{"compound": "hydroxylated monoclinic HfO2(-111), with 2.3 terminal OH and 2.3 bridging OH per nm²", "system": "F atom (bonded to Mo; F-Mo 1.83 Å; one of 2 alike) of intact adsorbed MoF6, coverage 0.76 per nm²", "method": "PBEsol ΔSCF on r2SCAN+rVV10 geometries", "remark": "not checked against measurements; partly dissociated, with a bond stretched by over 18%", "ΔEB(F 1s) relative to Mo-bonded F in MoF6 gas [eV]": -3.07}
{"compound": "α-cristobalite SiO2(101) with 4.9 Si-CH3 per nm²", "system": "F atom (bonded to Si of the surface) of reacted F2 (split into CH3F (with CH3 from the slab, with no bond to the surface) and F (on Si)), coverage 0.61 per nm²", "method": "PBEsol ΔSCF on r2SCAN+rVV10 geometries", "remark": "not checked against measurements; other products may be lower", "F 1s binding energy shift relative to F bonded to F in gas-phase F2 [eV]": -5.27}
{"compound": "silicon (100) surface in the 2×1 reconstruction with one chlorine atom bonded to each dimer atom", "system": "F atom (in CF2; bonded to C; one of 2 alike) of reacted CF2 (inserted into a surface Si-Si bond), coverage 0.85 per nm²", "method": "PBEsol ΔSCF on r2SCAN+rVV10 geometries", "remark": "not checked against measurements; other products may be lower", "ΔEB(F 1s) relative to C-bonded F in CF2 gas [eV]": -4.12}
{"compound": "clean (0001) face of Al2O3 in the alpha phase", "system": "F atom (bonded to Mo, and to Al of the surface; one of 2 alike) of intact adsorbed MoF6, coverage 0.73 per nm²", "method": "PBEsol ΔSCF on r2SCAN+rVV10 geometries", "remark": "not checked against measurements; partly dissociated, with a bond stretched by over 18%; at best metastable, as a reacted form is lower; a bond of the surface opens", "ΔEB(F 1s) relative to Mo-bonded F in MoF6 gas [eV]": -2.14}